Calculated properties

BaCaCu2Si2 [P-3m1], neutral Ca interstitial, 24-atom cell, from the pure elements; optPBE-vdW (remark: doubtful: it includes the strain energy of another functional's geometry); energy of formation 2.86 eV
ordered Hg0.75Zn0.25S [P-43m, #215], neutral V_Hg, pure-element reservoirs, 32-atom supercell; PET-MAD-S 1.6 (machine-learned potential); energy of formation 2.21 eV